First-principles data

| Compound | Space group | System | Theory | Remark | Result |
|---|---|---|---|---|---|
| magnesium at the coincidence-lattice interface of molybdenum (110) with the titanium-terminated (111) face of TiN | - | Γ = 1/0.98 atoms/nm², 14:13 interface supercell, twisted by 0.8°, TiN lattice strained 0.2% and -2.7% | r²SCAN | not checked against measurements; an idealized interface, with no sites tried inside the TiN | free-surface segregation energy of a substitutional solute in bulk molybdenum, segregated to the TiN fracture surface (negative if bound) -1.06 eV |
| CH₃NC(CH₃)O adsorbate on Ir(111) | - | - | optB88-vdW//rev-vdW-DF2 | the same calculation in rev-vdW-DF2 missed its lab check | formation energy referenced to gas-phase CH₄, NH₃, H₂O and H₂ 1.84 eV |
| a 4-atom Pd cluster on monolayer h-BN | - | lowest form found, unreacted with the surface | r2SCAN+rVV10 | this method missed its lab check | E_b/n relative to isolated adatoms (positive = attractive) 1.05 eV; adatom detachment energy (one atom, final state an isolated adatom) 2.35 eV; binding energy per atom relative to free atoms (positive = bound) 2.34 eV; reaction energy for dissociation into adsorbed fragments of 2 and 2 atoms 3.11 eV |
| V_O defect in the interface region of a-SiO₂ on a-InGaZnO₄, interface model 2 | - | 6.6 Å into the a-InGaZnO₄ from interface 1 | HSE | one site in one model; shallow levels aren't counted; a nearby site is lower; a lower state of another sort isn't counted; a lower structure may be missing | energetically favored charge state with the Fermi level at the top of the valence band of amorphous InGaZnO₄ 2 e; q at E_F = E_CBM of amorphous InGaZnO₄ 0.00 e |
| gas-phase ion-pair formation e⁻ + SiPh(OMe) → SiPh⁺ + OCH3⁻ + e⁻ | - | - | B2GP-PLYP-D3(BJ)//ωB97X-D3(BJ) | not checked against measurements | 0 K thermochemical limit for the reaction 9.69 eV |
| molybdenum | Im3̄m, No. 229 | constant hydrostatic P = 8 GPa, tension ∥ [111], other σ_ij relaxed, σ and ε referenced to the state under P alone | r²SCAN | - | interatomic distance for the most elongated Mo–Mo neighbor pair under 0% tensile strain 2.704 Å; interatomic distance for the most elongated Mo–Mo neighbor pair under 1% tensile strain 2.731 Å; interatomic distance for the most elongated Mo–Mo neighbor pair under 2.5% tensile strain 2.771 Å; interatomic distance for the most elongated Mo–Mo neighbor pair under 5% tensile strain 2.839 Å; interatomic distance for the most elongated Mo–Mo neighbor pair under 7.5% tensile strain 2.907 Å; interatomic distance for the most elongated Mo–Mo neighbor pair under 10% tensile strain 2.974 Å |
| gas-phase formation of MoO₂(SiH₃)F and HF from MoO₂F₂ and SiH₄ by silylation | - | - | ωB97X-D3(BJ) | - | newly formed H–F bond distance in product 2 0.93 Å; second-product Mayer bond order for the newly created H–F bond 0.97 |
| neutral S atom interacting with a neutral Ar atom in vacuum | - | lowest state found, E(AB) − E(A) − E(B) | scalar-relativistic LDA | not checked against measurements | interaction energy at a separation of 1 Å 79.48 eV; interaction energy at a separation of 1.1 Å 49.81 eV; interaction energy at a separation of 1.2 Å 30.99 eV; interaction energy at a separation of 1.3 Å 19.18 eV; interaction energy at a separation of 1.4 Å 11.80 eV; interaction energy at a separation of 1.5 Å 7.203 eV |
| gas-phase dissociation PH(SiH3)⁺ (rearranged) → PH⁺ + SiH3 | - | - | ωB97M-V//ωB97X-D3(BJ) | not checked against measurements | E_diss at 0 K 5.21 eV |
| SiI2 adsorbed on Si/Ti-terminated Ti5Si3(0001) | - | - | RPBE//rev-vdW-DF2 | the same calculation in rev-vdW-DF2 missed its lab check on binding energies; the program warned about an electronic state; some starts fell apart, so it may be short-lived | ΔG_ads (harmonic approximation, 200 °C, 10 Pa) -1.42 eV; ΔG_ads (harmonic approximation, 300 °C, 10 Pa) -1.14 eV; ΔG_ads (harmonic approximation, 400 °C, 10 Pa) -0.87 eV |
| clean Ru(0001) | - | reaction Ru(tmm)(CO)3 → C7H5O3Ru* + H* (by C-H scission; Ru(tmm)(CO)3 = tricarbonyl(trimethylenemethane)ruthenium) at a full inhibitor layer of acetic acid (bound by AcOH → C2H3O2* + ½ H2; 7.6 per nm²), 1.57 nm² surface unit cell, gas-phase pressure of 10 Pa | transition-state theory on rev-vdW-DF2//r2SCAN+rVV10 | not checked against measurements; from a constrained structure, not a true saddle; the final products' energy is unknown; the inhibitors move aside, over an unknown barrier; with estimated vibrations | log10 of the net rate per site in s⁻¹ at 150 °C, for this reaction in the absence of competing ones -64.2; log10 of the net rate per site in s⁻¹ at 250 °C, for this reaction in the absence of competing ones -52.1; log10 of the net rate per site in s⁻¹ at 350 °C, for this reaction in the absence of competing ones -43.9 |
| InGaZnO₄ with an amorphous structure | - | O atom (bonded to 1 In, 1 Ga and 2 Zn; 3.16 Å from the defect) at interstitial H (charge +1; as a hydroxyl; nearest metals Ga at 2.4 Å, Ga at 2.5 Å, Zn at 2.7 Å, Ga at 3.0 Å and Ga at 3.1 Å) | HSE06 on r2SCAN geometries | such values missed their lab check; a learned potential made the glass | ¹⁷O quadrupolar coupling constant C_Q 2.73 MHz |
| amorphous Al₂O₃ surface with an OH density of 7.2 nm⁻² | - | reaction O-[C4H12NSi]* + MoOCl4 → O-MoOCl3* + [C4H12NSi]Cl at a full inhibitor layer of bis(dimethylamino)dimethylsilane (bound by SiMe2(NMe2)2 + H* → SiC4H12N* + C2H7N; 1.8 per nm²), less one molecule per cell,, 1.11 nm² surface unit cell, gas-phase pressure of 10 Pa | transition-state theory on r2SCAN+rVV10 | not checked against measurements; an unconfirmed saddle; one patch of a glass that a learned potential made; other bonds change too; the slab has a lower form; with estimated vibrations | log10 of the net rate per site in s⁻¹ at 250 °C, for this reaction in the absence of competing ones 3.6; log10 of the net rate per site in s⁻¹ at 400 °C, for this reaction in the absence of competing ones 2.7; log10 of the net rate per site in s⁻¹ at 550 °C, for this reaction in the absence of competing ones 2.0 |
| elemental silicon | - | Yᵢ defect, overall spin moment 1 μB when the defect charge is +2, 2 μB when it is +1 | r²SCAN | the spin is unsure; this method missed its lab check | trap level E_t − E_v (1+/2+) 0.32 eV; trap depth E_c − E_t (1+/2+) 0.45 eV |
| (2×1)-reconstructed Si₀.₅Ge₀.₅(100) surface with each dimer atom capped by a single H | - | band of the symmetric C-H stretch of CH3 bonded to N (6 modes per cell) at the reacting site after the step Si-H* + Hf(NMe2)4 → Si-Hf(NMe2)3* + HNMe2, cell area 1.2 nm² | GGA-PBEsol | one random arrangement of the alloy; the product may have lower forms | intensity-weighted centroid of the harmonic frequencies 2867 cm⁻¹ |
| wurtzite AlN with Sc on 50% of the cation sites | - | (0001) film at -3% biaxial strain, one quasi-random Al24Sc24N48 cell, uniform polarization reversal through the layered hexagonal structure | r²SCAN | the same calculation in r2SCAN+rVV10 missed its lab check; real films switch at far lower fields | intrinsic switching field from the maximum slope of the energy path, forward 24.6 MV/cm; intrinsic coercive field for backward switching, from the steepest slope of the energy path 24.1 MV/cm |
| single-layer NbOI₂ sheet with the NbOI₂-type lattice | - | uniform polarization reversal at fixed lattice | r²SCAN | not checked against measurements | switching barrier 23.82 meV per 8-atom cell |
| AlMe3-adsorbed Ge(110) slab with one H atom on each top Ge atom | - | molecularly adsorbed at 0.74 per nm² | r2SCAN+rVV10 | - | distortion energy of the surface on adsorption 0.02 eV; adsorbate deformation energy 0.07 eV; interaction energy of adsorbate and substrate frozen in their adsorbed geometries -0.57 eV; adsorption energy contribution from nonlocal vdW correlation -0.26 eV |
| reaction intermediate of BF₃ + AlCl₃ → BClF₂ + AlCl₂F (ligand exchange, gas phase) | - | spin singlet, original and newly formed bonds coexisting | ωB97X-D3(BJ) | - | Al-F internuclear distance for the bond formed in going from reactants to products 1.85 Å; Al-F MBO (bond formed on reaction) 0.56 |
| a-In–Ga–Zn–O with cation ratio In:Ga:Zn = 1:1:4 | - | Zn atom (bonded to 5 O; 3.61 Å from the defect) at an O vacancy (charge 0; the missing O was bonded to 1 In, 1 Ga and 1 Zn; nearest metals Ga at 1.4 Å, In at 1.8 Å, Zn at 2.5 Å, In at 3.5 Å and In at 3.5 Å) | HSE06 on r2SCAN geometries | such values missed their lab check; a learned potential made the glass | ⁶⁷Zn quadrupolar coupling constant C_Q 7.0 MHz |
| second transition state in the aqueous cleavage of the Si-O bond of Si(OH)2F-OSi(OH)3 (a cluster model of SiO2) by water (helped by NH4⁺) | - | 3 further explicit waters, etchant at 1 mol/L, associative path; at this point: H transfer | ωB97M-V/SMD//B3LYP-D4 | - | Si-O WBO (bond to leaving group) 0.57; IAO atomic charge at the Si centre 1.94 e; IAO charge on the leaving O -1.04 e |
| tantalum(IV) carbide | Fm3̄m, No. 225 | N randomly substituted for C, c = 2.9/100 per lattice site, or 6% relative to C sites only | GGA-PBEsol | - | RMS atomic displacement from lattice sites 0.02 Å; largest principal strain against the perfect crystal at equal volume (in any cell, uncertain by up to 2 points) 0.2 % |
| overlayer of H atoms on TiSi(210) (Si termination, b < c < a) | - | surface cell area 0.97 nm² | r2SCAN+rVV10//rev-vdW-DF2 | not checked against measurements | E_form per adsorbate (mean, 1.0 nm⁻², H₂(g) reference) -0.28 eV; E_form per adsorbate (mean, 4.1 nm⁻², H₂(g) reference) -0.25 eV; E_form per adsorbate (mean, 6.2 nm⁻², H₂(g) reference) -0.18 eV; E_form per adsorbate (mean, 8.2 nm⁻², H₂(g) reference) -0.17 eV; E_form per adsorbate (mean, 10.3 nm⁻², H₂(g) reference) -0.17 eV; E_form per adsorbate (mean, 12.3 nm⁻², H₂(g) reference) -0.17 eV |
| gaseous BF⁺ | - | doublet, cation of: boron monofluoride | ωB97X-D3(BJ) | - | zero-point energy 0.105 eV; harmonic wavenumber (ω_e) 1700 cm⁻¹ |